Computed values

r²SCAN predicts that the (100) Si5C2Ge3 surface (I-4m2) (3.6 Å thick film) has an E_vac − E_CBM of 4.4 eV.
PBE gives Pb substituting for Bi in a sheet of BiSbTe3 (1 in 4) a work function φ of 5.0 eV.
MACE-MPA-0 (machine-learned potential) gives orthorhombic CuSrO2 a volume per atom of 15 Å³/atom.
HSE06@PBE predicts that Mg3STe2 (P3m1) has a calculated direct band gap of 2.460 eV.
PBE gives Ti_Nb in niobium arsenide (NbAs) (I4_1md) (1-in-18 replacement) (remark: doubtful: it includes the strain energy of another functional's geometry) a ΔE_sub of -0.4 eV.
r²SCAN gives InAl4ScN6 (C2/m) a formation energy per atom of -1.2 eV per atom.
PBEsol predicts that MoW2O9 (P-3m1) (remark: doubtful: the cell and its end members may not have kept one structure) has a mixing energy relative to WO3 and MoO3 in the Pm-3m structure of 1.488 meV/atom.
r²SCAN gives Se_N (next to 6 Sc) in InSc2Y2N5 (R-3m) (doped with 6.67% selenium) a calculated max. energy gap near E_F of 1.035 eV and a calculated HOMO-LUMO energy gap ΔE_HL of 0.000 eV.
PBEsol predicts that Sb4Se3Te3 (C2/m) has a bulk modulus B of 34 GPa.
r²SCAN predicts that the (001) Mo2W3 surface (C2/m) (14.9 Å thick film) has an average DOS within approximately ±0.2 eV of the Fermi level of 0.591 states/eV per atom.
r²SCAN predicts that Pb2SSe (Cm) (remark: doubtful) has a CBM effective mass of 0.21 m_0.
PBEsol gives the (010) Ga3InAs3Sb surface (Cm) (10.4 Å thick film) an average nearest-neighbor distance of 2.491 angstrom, a height difference between the highest and lowest nuclei in the film of 9.186 angstrom and a closest atom–atom distance of 2.411 angstrom.
PBEsol gives Al substituting for Cd in CdHgSTe (R3m) (1 in 7) a calculated HOMO-LUMO energy gap ΔE_HL of 0.000 eV.
PBE predicts that the (100) surface of WMnAs (P4/nmm) (5.7 Å film) (remark: doubtful) has an average nearest-neighbor distance of 2.462 angstrom, a height difference between the highest and lowest nuclei in the film of 4.096 angstrom and a closest atom–atom distance of 2.379 angstrom.
r²SCAN predicts that neutral V_O (site 1 of 2) in scotlandite (lead sulfite) (40-atom host supercell) has an average outward relaxation of the first-neighbor shell around the defect of -0.153 angstrom and a maximum displacement of a host atom from its unrelaxed position of 0.173 angstrom.
PBEsol predicts that Zn2MgO3 (C2) has a closest atom–atom distance of 1.965 angstrom.